Calculations on orthorhombic Ga$_2$Al$_4$Zn$_2$Fe in Amm2 with PET-OMat-S (machine-learned potential) (remark: doubtful: the cell and its end members may not have kept one structure) yield an energy relative to the composition-weighted average of FeZn$_2$Al$_6$ and FeZn$_2$Ga$_6$ in their P$\bar{6}$2m forms of -4.824 meV atom⁻¹.

With GGA-PBEsol, we obtain for hexagonal Ga$_3$Al$_3$Zn$_2$Fe in P$\bar{6}$2m (remark: doubtful: the cell and its end members may not have kept one structure) an energy relative to the composition-weighted average of FeZn$_2$Al$_6$ and FeZn$_2$Ga$_6$ in their P$\bar{6}$2m forms of -8.652 meV atom⁻¹.